First-principles data

Task: estimate the r2SCAN meta-GGA result for Mo3Si (Pm-3n) (Cr3Si-type crystal, [110] shear loading on (001), cell otherwise free to relax).
Answer: interatomic distance of the most elongated Mo-Si neighbor pair at 17.5% applied shear strain 2.936 angstrom, interatomic distance of the most elongated Mo-Si neighbor pair at 21% applied shear strain 2.993 angstrom, interatomic distance of the most elongated Mo-Si neighbor pair at 24.5% applied shear strain 3.051 angstrom, interatomic distance of the most elongated Mo-Si neighbor pair at 28% applied shear strain 3.111 angstrom, interatomic distance of the most elongated Mo-Si neighbor pair at 31.5% applied shear strain 3.169 angstrom and interatomic distance of the most elongated Mo-Si neighbor pair at 35% applied shear strain 3.203 angstrom